DFT results

At the GFN1-xTB (tight binding) level, In6As5N (space group P31m) (+1% biaxial strain in the (10-10) plane, other dimensions held) shows a strain energy per atom of 1.957 meV atom⁻¹ and a mean biaxial stress (tension positive) of 1.196 GPa.